CoNiGa2 (Pm) / TM / volume: 12.1 Å^3/atom